Computed values

When Si incorporated on the C sublattice in Hf3NbCN2 (I4mm) (1 in every 5 substituted) is calculated with HSE06 (remark: doubtful: it includes the strain energy of another functional's geometry), the substitution energy is 4.30 eV.
We ran r2SCAN on CoRh2Se4 (Fd-3m) and found that its DOS near EF (about ±0.4 eV) is 0.624 states/eV per atom.
We ran PBEsol on neutral antisite La on the Al sublattice in La2Ru2Al (Immm) (simulation box of 35 atoms) and found that its DOS near EF (about ±0.4 eV) is 0.680 states/eV per atom.
We ran r2SCAN on the (010) facet of AgCu2AuSn2 (Cmcm) (film thickness 12.6 Å) and found that its surface energy γ is 0.60 J/m^2.